First-principles data

compound, space group, case, theory, remark, length of the most stretched Co–Al bond at 33% tensile strain [angstrom], length of the most stretched Co–Al bond at 36% tensile strain [angstrom]
CoAl, Pm-3m, "in uniaxial strain normal to (111), lateral lattice held", r2SCAN, "run without spin, though a magnetic state lies lower at the highest stress", 3.248, 3.321